First-principles data

Ge4S5Se2Te [Cm] by DFT-PBE → formation enthalpy -0.16 eV/atom
LaAlO3 [I4/mcm] by DFT-PBEsol → formation enthalpy -3.45 eV/atom [observed: La2Al2O6 (R-3c): formation enthalpy -3588 kJ/mol (298 K)]
TaWS2Se2 [P-6m2] by PET-OMat-S (machine-learned potential) (remark: doubtful: it includes the strain energy of another functional's geometry) → formation enthalpy -0.79 eV/atom
ordered Cd0.75Zn0.25Se [P3m1] by rev-vdW-DF2 → formation enthalpy -0.60 eV/atom
ZnCdAl4Se8 [C2] by PET-OMat-S+D3(BJ) (machine-learned potential) → formation enthalpy -0.78 eV/atom
HfWO5 [Cm] by DFT-PBE (remark: doubtful: it includes the strain energy of another functional's geometry) → formation enthalpy -2.75 eV/atom
AgSn4 [P-6m2] by DFT-PBE (remark: doubtful: it includes the strain energy of another functional's geometry) → formation enthalpy 0.08 eV/atom
Pb3HgSe4 [R-3m] by DFT-PBEsol → formation enthalpy -0.42 eV/atom
TiWAgCu [P4mm] by LAK (remark: doubtful: it includes the strain energy of another functional's geometry) → formation enthalpy 0.39 eV/atom
Sr4ScMn2O9 [Fmm2] by PBE+U → formation enthalpy -2.86 eV/atom
GePbCSn [Pmm2] by DFT-PBE → formation enthalpy 0.78 eV/atom
NdY2O4Cl [P4/mmm] by SevenNet-0 (machine-learned potential) → formation enthalpy -3.23 eV/atom